First-principles data

| Formula | Space group | System | Method | Remark | Result |
|---|---|---|---|---|---|
| m-zirconia | - | calcium dopant on a zirconium site (Ca_{Zr}), substitution level 1/8 | DD-RSH-CAM | - | calculated gap between the highest occupied and lowest unoccupied levels 3.117 eV; net spin magnetization integrated over the cell 2 μB; highest spin moment of any atom 0.806 μB |
| Y₃La₅S₈ | No. 166 | barium dopant on a lanthanum site (Ba_{La}) (site 1 of 3), substitution level 1/10 | HSE06 | - | calculated gap between the highest occupied and lowest unoccupied levels 0.000 eV |
| K₂H₂VOF₅ | No. 15 | lead dopant on a vanadium site (Pb_{V}), substitution level 1/4 | HSE12s | - | calculated gap between the highest occupied and lowest unoccupied levels 2.591 eV; net spin magnetization integrated over the cell 5 μB; highest spin moment of any atom 1.650 μB |
| ferroelectric lithium tantalate | No. 161 | barium dopant on a tantalum site (Ba_{Ta}), substitution level 1/8 | DD-RSH-CAM | - | calculated gap between the highest occupied and lowest unoccupied levels 4.021 eV; net spin magnetization integrated over the cell 3 μB; highest spin moment of any atom 0.685 μB |
| ZrSnTeS3 | - | Bi substituting for S (site 1 of 3) in a sheet, 1 in 18 | HSE06 | doubtful: the step to a band edge, which was taken from another method's bands, may not hold here | calculated gap between the highest occupied and lowest unoccupied levels 0.000 eV |
| epsilon-indium monoselenide | - | iridium dopant on an indium site (Ir_{In}) (site 2 of 2), substitution level 1/16 | vdW-DF3-opt2 | - | calculated gap between the highest occupied and lowest unoccupied levels 0.000 eV |
| hexagonal lanthanum bromide | No. 176 | sulfur dopant on a bromine site (S_{Br}), substitution level 1/18 | PBE0 | - | calculated gap between the highest occupied and lowest unoccupied levels 2.590 eV; net spin magnetization integrated over the cell 1 μB; highest spin moment of any atom 0.696 μB |
| In₈P₂As₃Sb₃ | No. 8 | - | WC | - | calculated gap between the highest occupied and lowest unoccupied levels 0.000 eV |
| FeRuCrGe | No. 160 | neutral ruthenium-site vacancy (V_{Ru}), supercell size: 32 atoms | r2SCAN | doubtful: the cell isn't fully relaxed | calculated gap between the highest occupied and lowest unoccupied levels 0.000 eV |
| SnCdAg₂STe₃ | No. 8 | zinc dopant on a cadmium site (Zn_{Cd}), substitution level 1/4 | HSE06 | - | calculated gap between the highest occupied and lowest unoccupied levels 0.593 eV |
| AgPt₂Se₃ | No. 164 | neutral silver-on-platinum antisite (Ag_{Pt}) (6-fold site), supercell size: 36 atoms | LDA | - | calculated gap between the highest occupied and lowest unoccupied levels 0.000 eV |
| AlGaPSb | No. 6 | zinc dopant on an aluminum site (Zn_{Al}) (site 1 of 3), substitution level 1/12 | PBEsol | - | calculated gap between the highest occupied and lowest unoccupied levels 0.000 eV |